First-principles data

formula  symmetry  case  theory  remark  result
BAs  F-43m  under (001)[100] shear, all other stress components relaxed  RPBE  -  true shear stress at a shear strain of 42% 30.7 GPa
Cu3Sn  Pmmn  D0a structure, axes b < c < a, in shear on (010) along [100], other stresses relaxed  r²SCAN  -  true shear stress at a shear strain of 1.4% 0.87 GPa; true shear stress at a shear strain of 3.5% 2.08 GPa; true shear stress at a shear strain of 7% 3.78 GPa; true shear stress at a shear strain of 10.5% 5.15 GPa; true shear stress at a shear strain of 14% 5.63 GPa; true shear stress at a shear strain of 17.5% 5.82 GPa
Ge  Fd-3m  ordered In-for-Ge substitution (1 per 16 Ge sites), charge-neutral Ge15In cell with F-43m symmetry, sheared on the (111) plane in the [11-2] direction, remaining stresses relaxed to zero  GGA-PBEsol  -  true shear stress at a shear strain of 1.4% 0.36 GPa; true shear stress at a shear strain of 3.5% 0.94 GPa; true shear stress at a shear strain of 7% 1.83 GPa; true shear stress at a shear strain of 10.5% 2.67 GPa; true shear stress at a shear strain of 14% 3.33 GPa; true shear stress at a shear strain of 17.5% 3.83 GPa
Ag3Sn  Pmmn  D0a, axes ordered b < c < a, shear system (010)[001] with the remaining five stress components relaxed  GGA-PBEsol  -  true shear stress at a shear strain of 1.4% 0.47 GPa; true shear stress at a shear strain of 3.5% 1.13 GPa; true shear stress at a shear strain of 7% 2.00 GPa; true shear stress at a shear strain of 8.8% 2.28 GPa; true shear stress at a shear strain of 9.6% 2.39 GPa; true shear stress at a shear strain of 10.5% 2.47 GPa
Ni3Si  Pm-3m  L12 structure, in shear on (111) along [11-2], other stresses relaxed  GGA-PBEsol  -  true shear stress at a shear strain of 1.4% 1.36 GPa; true shear stress at a shear strain of 3.5% 3.24 GPa
CuAl2  I4/mcm  C16 structure, (011)[11-1] shear, all other stress components relaxed  GGA-PBEsol  -  true shear stress at a shear strain of 21% 8.35 GPa; true shear stress at a shear strain of 22.8% 8.47 GPa; true shear stress at a shear strain of 24.5% 8.36 GPa; true shear stress at a shear strain of 25.4% 8.12 GPa; true shear stress at a shear strain of 26.2% 7.81 GPa; true shear stress at a shear strain of 28% 6.97 GPa
NbAl3  I4/mmm  D022 structure, shear on the (110) plane in the [1-10] direction, remaining stresses relaxed to zero  RPBE  -  true shear stress at a shear strain of 1.4% 1.03 GPa; true shear stress at a shear strain of 3.5% 2.57 GPa; true shear stress at a shear strain of 7% 5.08 GPa; true shear stress at a shear strain of 10.5% 7.39 GPa; true shear stress at a shear strain of 14% 9.29 GPa; true shear stress at a shear strain of 17.5% 10.6 GPa
TaC  Fm-3m  under (110)[1-10] shear, all other stress components relaxed  r²SCAN  past the first instability in r2SCAN  true shear stress at a shear strain of 24.5% 36.5 GPa
Ge3N4  P63/m  β-Si3N4-type structure, in shear on (01-10) along [0001], other stresses relaxed  GGA-PBEsol  -  true shear stress at a shear strain of 1.4% 0.93 GPa; true shear stress at a shear strain of 3.5% 2.29 GPa; true shear stress at a shear strain of 7% 4.49 GPa; true shear stress at a shear strain of 10.5% 6.54 GPa; true shear stress at a shear strain of 14% 8.42 GPa; true shear stress at a shear strain of 17.5% 10.1 GPa